Computed values

compound  system  functional  remark  result
surface reaction between MoOCl4* and SiH3* giving MoOCl3* and SiH3Cl* on molybdenum (321)  -  rev-vdW-DF2  this method puts whole depositions too far uphill  reaction energy with each species adsorbed separately 0.19 eV
hydroxylated m-ZrO2(-111) with 4.5 × 10¹⁴ bridging OH/cm²  reaction butanal → C4H7O* + H* (as an enolate), surface cell area 1.33 nm²  HSE06-D3(BJ)//r2SCAN+rVV10  not checked against measurements  ΔE_rxn (separated reactants → adsorbed products) -1.06 eV